Calculated properties

B3LYP-D4/C-PCM gives the second transition state in the aqueous cleavage of the Ge-Ge bond of Ge(GeH3)3-GeH3 (a cluster model of germanium) by OH⁻ with N(CH3)4⁺ (3 further explicit waters, etchant at 1 mol/L, its parts already together, direct path with no adduct; at this point: H transfer) a Ge–Ge distance to the leaving group of 4.227 Å and a magnitude of the unstable-mode frequency of 1343 cm^-1. DFT (r2SCAN) gives V at the coincidence interface of Cu(111) with N-terminated WC-type TaN(0001) (one solute atom per 0.66 nm², matched at 4:3 surface cells, rotated by 30°, TaN strained by -0.6% and -0.6%) (remark: not checked against measurements; an idealized interface, with no sites tried inside the TaN; the two sides sheared, so it depends on the coverage; the fracture surfaces are metastable) an E_seg,FS (solute, bulk Cu substitutional site to TaN fracture surface, negative if bound) of -3.69 eV. HSE06 on r²SCAN geometries predicts that an O atom (bonded to 1 In and 3 Zn; 3.67 Å from the defect) at interstitial H (charge +1; as a hydroxyl; nearest metals Zn at 2.4 Å, Zn at 2.5 Å, Zn at 2.5 Å, In at 2.6 Å and Zn at 2.6 Å) in amorphous In-Zn oxide (In:Zn = 1:2) (remark: such values missed their lab check; a learned potential made the glass) has a ¹⁷O quadrupolar coupling constant C_Q of -2.22 MHz. rev-vdW-DF2 on r²SCAN+rVV10 geometries gives the reaction Si-O + H2S → Si-SH + H-O of one molecule with one Si-O bond in fluorosilicate glass (SiOF) with 7% F (modelled as Si36F8O68) (at one 1.63 Å bond picked for a low transition state, with the attacked Si bonded to 4 O, and the leaving O to 2 Si at an angle of 132° to the bond) (remark: not checked against measurements; the glass is a bond-switching model) an encounter complex energy relative to the infinitely separated molecule and glass of -0.44 eV. PBE0-D3(BJ)//ωB97X-D3(BJ) gives the gas-phase oxidative addition NiCl2 + HBr → NiHBrCl2 (remark: the same calculation in ωB97M-V missed its lab check on transition metals' reaction enthalpies; spin-contaminated; a species has a lower, rearranged form) a heat of reaction ΔH at 298 K of 163.3 kJ mol⁻¹. r²SCAN+rVV10 predicts that the reaction SiH3* → SiH2* + H* (decomposition of an adsorbed fragment; the group's H moves to a surface Si atom that is bonded to its site) at the two atoms of one dimer (Si-SiH3 and bare Si) on 3C-SiC(001)-2×1 with the rest of the surface covered by H (surface supercell of 1.52 nm²) has a ΔZPE‡ of -0.11 eV and a ΔZPE of reaction of -0.03 eV. DFT (r2SCAN) gives PtAl2 intermetallic (space group Fm-3m) (cubic fluorite phase, [210] tensile loading, zero lateral and shear stresses) a Young's modulus E in the linear elastic regime of 114 GPa. rev-vdW-DF2 gives the reaction Ti(CH3CH(CH3)O)* → Ti(CH3C(CH3)O)* + H* on Si/Ti-terminated C54-TiSi2(131) (axes a < b < c) (remark: this method missed its lab check) an E_TS − E_IS, with the adsorbed reactant as initial state of 0.97 eV. TASK on r²SCAN geometries gives MgZnO2 (Pmc21) with 12.5% of the Mg sites occupied by In (2.6×10²¹ cm⁻³) (atomically ordered alloy, neutral dopants on a regular lattice, r2SCAN cell of the dopant-free crystal, SOC off) (remark: not checked against measurements) an energy shift on doping of the lowest component of the split conduction band minimum of -0.734 eV, a spectral weight of the lowest CBM-derived level of 89 %, an energy shift on doping of the second-lowest component of the split conduction band minimum of 2.455 eV and a CB-edge spectral weight in the 2nd-lowest split level of 9 %. TASK on r²SCAN geometries predicts that bulk GaSb (F-43m) in which Te substitutes for 6.25% of the Sb (N_Te = 1.1×10²¹ cm⁻³) (periodically repeated neutral impurity, at the pure host's r2SCAN+rVV10 lattice constants, SOC not included) (remark: not checked against measurements; the sampled k-points may miss some valleys) has an E_F − E_CBM of 0.717 eV. r²SCAN+rVV10//rev-vdW-DF2 predicts that the reaction Pt(MeCp)(CH3)3* + O* → Pt(CH3)3* + cyclo[C(CH3)(O)CHCHCHCH]* on Pt(111) (remark: the same calculation in rev-vdW-DF2 missed its lab check; only an estimate, as no saddle converged) has an energy barrier measured from the isolated adsorbed reactants of 0.78 eV. HSE06 ΔSCF on r²SCAN+rVV10 geometries predicts that a C atom (in C8H23HfN4; bonded to 3 H and N; C-N 1.47 Å; one of 2 alike) of the adsorbed product of the step O-Hf(NEtMe)3* + Me2NNH2 → O-Hf(NEtMe)2(NHNMe2)* + HNEtMe (earlier: Hf(NEtMe)4 binds at O-H and loses NEtMe as HNEtMe) on hydroxylated α-cristobalite SiO2(101) (single silanols, 4.9 OH/nm²) (surface coverage 0.61 nm⁻²) (remark: not checked against measurements; the product may have lower forms) has a core-level C 1s binding-energy shift (relative to C bonded to 3 H and N in gaseous Me2NNH2, a mean over 2 such atoms) of -0.14 eV. rev-vdW-DF2 predicts that the reaction SiClF* → SiCl* + F* on Si-terminated ZrSi2(021) (axes c < a < b) has a transition-state F–Si bond length for the bond being broken of 2.20 Å, a rigid-slab imaginary frequency at the first-order saddle point, given as a positive number of 147 cm^-1, a net charge on the adsorbate at the saddle point (Bader partitioning) of -0.70 e and a zero-point vibrational energy correction to the forward reaction barrier of -0.03 eV. RPBE on r²SCAN geometries gives one impact of a neutral 25 eV Kr atom on Mo(110) surface with θ_O = 0.5 ML in threefold hollow sites and (2×1) order (impinging along the normal, aimed 0.1 Å from the highest Mo, with the line 1.77 Å from an O atom 1.1 Å over the top and 1.78 Å from an O atom 1.1 Å over the top, surface at 0 K) (remark: not checked against measurements; one trajectory, not a mean) a total-energy difference, final state (relaxed slab, departed species at rest) minus initial state (undisturbed slab, free projectile) of 0.37 eV. DFT-PBEsol gives an Al_i center in zinc-blende BP (space group F-43m) (net charge: +2, unpaired electrons: 1) (remark: from a small supercell, whose images affect the defect strongly) a distance between Al and its 4 nearest B neighbours of 2.05 Å and a distance between Al and its 6 nearest P neighbours of 2.38 Å. ωB97M-V//r²SCAN+rVV10 gives the reaction Ga(tfac)2* + F* + Htfac(g) → Ga(tfac)3* + HF(g) (tfac = trifluoroacetylacetonate) at a top Ga atom (originally bonded to 5 F) on GaF3(01-12) at its fivefold site (2.01 nm² cell) (remark: not checked against measurements; a state may be metastable) a reaction energy of the ligand's uptake of 0.88 eV. hybrid DFT (HSE06) predicts that the Ba_Hf–V_O center in monoclinic HfO2 (charge -3, spin 1/2, on the O site with 3 Hf at a mean 2.08 Å, about C1 symmetry, nucleus: O with 3 Hf at 2.06 to 2.11 Å, 3.69 Å from the atom with the most spin) has a smallest-magnitude principal value of the ¹⁷O hyperfine tensor of -20.0 MHz, a ¹⁷O HFC principal value A_ii (second largest in magnitude) of -20.5 MHz, a largest-magnitude principal value of the ¹⁷O hyperfine tensor of -32.9 MHz and a core-polarization contribution to the ¹⁷O isotropic hyperfine coupling constant of 2.85 MHz. DFT (r2SCAN) gives 3C-SiC (space group F-43m) doped with 1.5×10²¹ cm⁻³ Tl occupying 3.12% of the C sites (periodic dopants in the neutral charge state, lattice vectors of the r2SCAN-relaxed undoped host, spin-orbit effects omitted) (remark: not checked against measurements) a calculated average energy of the spin-majority Tl p gap state, referenced to the valence-band maximum of 1.57 eV, a calculated majority-spin Tl p in-gap band minimum relative to the VBM of 1.19 eV, a calculated maximum energy of the majority-spin Tl p-derived gap states above the VBM of 1.87 eV, an occupancy of the majority-spin Tl p level in the band gap of 100 % and a localisation on Tl of the majority-spin Tl p defect level in the gap of 30 %. ωB97M-V/SMD//B3LYP-D4 with no outer waters predicts that [Pd(C2HO4)(H2O)3]⁺ dissolved in water (square planar, singlet, ligand bound by 1 carboxyl O, protonated at carboxyl O; ligand, in any protonation state: oxalate) has a Pd-O(carboxyl) bond order (Wiberg) of 0.39, a minimum Pd–water Wiberg bond order of 0.30 and a Pd–H₂O Wiberg bond order (highest value) of 0.35. optB88-vdW//rev-vdW-DF2 gives the reaction Ni(CH2CHCH2)2* → Ni(CH2CHCH2)(CH2CCH2)* + H* on Ni-terminated δ-Ni2Si(100) (axes b < a < c) precovered with 6.7 CH3 per nm² (1.05 nm² cell) (remark: the same calculation in rev-vdW-DF2 missed its lab check on clean surfaces' barriers; the layer rearranges into a higher form than its reference, and a lower one may exist) an E_TS − E_IS, with the adsorbed reactant as initial state of 1.18 eV and a transition-state energy relative to the gas-phase reactant of 0.52 eV. DD-PBE0 + transition-state theory with r²SCAN prefactors gives amorphous gallium tin zinc oxide (Ga:Sn:Zn = 1:2:4 in atomic ratio) with interstitial hydrogen (site-averaged value) (remark: a learned potential made the glass; not checked against measurements) a log10 of the intersite proton jump rate in Hz at 100 °C, lowest-barrier hop between O sites, charge state +1 of 4.1, a log10 of the intersite proton jump rate in Hz at 250 °C, lowest-barrier hop between O sites, charge state +1 of 6.6 and a log10 of the intersite proton jump rate in Hz at 400 °C, lowest-barrier hop between O sites, charge state +1 of 8.1. HISS gives O-site Cl in amorphous Ga-Zn mixed oxide ([Ga]:[Zn] = 1:2) (where the host O had one 1.92 Å bond to Ga and three bonds to Zn of 1.96, 1.99 and 2.09 Å) (remark: a learned potential made the glass; not checked against measurements; one site in one model; includes a lasting rearrangement of the glass) a Fermi level, counted upwards from the conduction band minimum, at which the ion takes two electrons and parts into a neutral O vacancy and a distant ion (charge +1) of -0.14 eV. RPBE on r²SCAN geometries gives Fe diffusion by exchange with a vacancy in RuTi intermetallic (space group Pm-3m) (replacing ruthenium, with a ruthenium-site vacancy as its partner) (remark: not checked against measurements) an impurity–vacancy binding energy (positive if attractive) of 0.05 eV. r²SCAN+rVV10 predicts that the etch step O3(g) → O (on 1 C) + O2 (on 1 C) (O3 breaking its O-O bond) on bare diamond(100), with symmetric dimers (2×1) (1.01 nm² cell) (remark: not checked against measurements; no saddle was found; r2SCAN+rVV10's magnetism here may be an artefact) has an activation energy from the initial state of 0.00 eV.